First-principles data

| compound | symmetry | case | method | remark | result |
|---|---|---|---|---|---|
| Al3Hf | I4/mmm | free-standing 0.94 nm thick (112) film, D022 structure, 4 atomic layers | RPBE on rescaled r2SCAN geometries | this method missed its lab check on elements' work functions | work function 3.99 eV |
| initially clean NiSi(010) (Pnma setting, b the shortest axis) after adsorption of 3.5 S/nm² | - | 1.13 nm² cell | rev-vdW-DF2//r2SCAN+rVV10 | a rebuilt layer, which a real surface needn't reach; the starting surface has a lower form | work function 5.03 eV; work function shift with respect to the unmodified surface 0.16 eV |